Calculations on N on O's site next to Y on Hf's site in HfZrO4 (Pc) (polar orthorhombic phase, Hf and Zr in alternate (001) planes, charge +3, spin 1/2, on the O site with 2 Hf and 1 Zr at a mean 2.11 Å, about C1 symmetry, nucleus: O with 1 N at 1.35 Å, 1 Hf at 2.23 Å, 1 Zr at 2.34 Å and 1 Y at 2.45 Å, 1.35 Å from the atom with the most spin) with PBEsol on HSE06 geometries yield an a_iso(¹⁷O) of -10.3 MHz, a ¹⁷O dipolar hyperfine coupling T (A∥ = a_iso + 2T) of -23.3 MHz, a CQ(¹⁷O) of -11.2 MHz and a N↑ − N↓ in the atom's Voronoi cell of 0.136 electrons.

Calculations on a Nb atom occupying a Hf lattice site paired with the O self-interstitial (Nb_{Hf}–O_{i}) in monoclinic hafnia (charge 0, spin 1/2, about C1 symmetry, nucleus: O with 3 Hf at 2.05 to 2.10 Å, 4.4 Å from the atom with the most spin) with PBEsol on HSE06 geometries (remark: this charge is never the stable one) yield an a_iso(¹⁷O) of -4.99 MHz, a ¹⁷O dipolar hyperfine coupling T (A∥ = a_iso + 2T) of -4.29 MHz and a N↑ − N↓ in the atom's Voronoi cell of 0.026 electrons.

Calculations on a Ge atom occupying a Zr lattice site paired with the O self-interstitial (Ge_{Zr}–O_{i}) in monoclinic zirconium dioxide (P2_1/c, #14) (charge +1, spin 1/2, about C1 symmetry, nucleus: O with 3 Zr at 2.05 to 2.15 Å, 2.98 Å from the atom with the most spin) with r²SCAN on HSE06 geometries (remark: in a test radical the isotropic part was over 25% off the all-electron value) yield an a_iso(¹⁷O) of -10.0 MHz and a ¹⁷O dipolar hyperfine coupling T (A∥ = a_iso + 2T) of -8.14 MHz.

Calculations on a Cl atom occupying an O lattice site paired with a La atom occupying an Al lattice site (Cl_{O}–La_{Al}) in corundum (aluminum oxide) (charge 0, spin 1/2, about C1 symmetry, nucleus: O with 4 Al at 1.80 to 1.99 Å, 3.34 Å from the atom with the most spin) with r²SCAN on HSE06 geometries (remark: this charge is never the stable one; in a test radical the isotropic part was over 25% off the all-electron value) yield an a_iso(¹⁷O) of -167 MHz and a ¹⁷O dipolar hyperfine coupling T (A∥ = a_iso + 2T) of -8.04 MHz.

Calculations on a F atom occupying an O lattice site paired with H in an interstitial position (F_{O}–H_{i}) in hafnon (hafnium silicate) (charge +1, spin 1/2, about C1 symmetry, nucleus: O with 1 Si at 1.64 Å and 2 Hf at 2.14 to 2.27 Å, 2.19 Å from the atom with the most spin) with HSE06 (remark: this charge is never the stable one) yield an a_iso(¹⁷O) of -24.7 MHz, a ¹⁷O dipolar hyperfine coupling T (A∥ = a_iso + 2T) of -7.68 MHz, a N↑ − N↓ in the atom's Voronoi cell of 0.042 electrons, a spin-up minus spin-down s occupation in the atom's PAW sphere of 0.003 electrons and a p-orbital spin population in the atom's PAW sphere of 0.035 electrons.

With HSE06, we obtain for a N atom occupying an O lattice site paired with an Y-site vacancy (N_{O}–V_{Y}) in cubic yttria (Ia-3, #206) (charge -3, spin 1/2, on the Y site with 6 O at a mean 2.28 Å, about C1 symmetry, nucleus: O with 4 Y at 2.23 to 2.43 Å, 2.87 Å from the atom with the most spin) an a_iso(¹⁷O) of -4.15 MHz, a ¹⁷O dipolar hyperfine coupling T (A∥ = a_iso + 2T) of -2.77 MHz, a CQ(¹⁷O) of 0.67 MHz, a quadrupolar asymmetry parameter ηQ of 0.42, a N↑ − N↓ in the atom's Voronoi cell of 0.016 electrons and a spin-up minus spin-down s occupation in the atom's PAW sphere of 0.001 electrons.

With PBEsol on HSE06 geometries, we obtain for a Li atom occupying a Mg lattice site paired with a Na atom occupying a Mg lattice site (Li_{Mg}–Na_{Mg}) in rock-salt magnesium oxide (charge 0, spin 1, about C2v symmetry, nucleus: O with 4 Mg at 2.03 to 2.15 Å and 1 Na at 2.27 Å, with the most spin, mean of 2 alike) (remark: HSE06, which gave the structure, may spread the hole too far) an a_iso(¹⁷O) of -7.43 MHz, a ¹⁷O dipolar hyperfine coupling T (A∥ = a_iso + 2T) of -27.3 MHz, a CQ(¹⁷O) of -6.77 MHz and a N↑ − N↓ in the atom's Voronoi cell of 0.427 electrons.

With DD-PBE0 on HSE06 geometries, we obtain for Al on Ga's site next to Li on Ga's site in beta-Ga2O3 (C2/m) (charge +1, spin 3/2, on the Ga site with 4 O at a mean 1.84 Å and the Ga site with 6 O at a mean 2.00 Å, about C1 symmetry, nucleus: O with 2 Ga at 1.89 to 2.01 Å and 1 Li at 1.93 Å, 3.05 Å from the atom with the most spin) (remark: the ground state is unsure) an a_iso(¹⁷O) of -20.7 MHz, a ¹⁷O dipolar hyperfine coupling T (A∥ = a_iso + 2T) of -42.2 MHz, a CQ(¹⁷O) of -12.5 MHz and a N↑ − N↓ in the atom's Voronoi cell of 0.829 electrons.